In3P2As (Pmn2_1) / PET-MAD-S 1.6 (machine-learned potential) / bulk modulus 62 GPa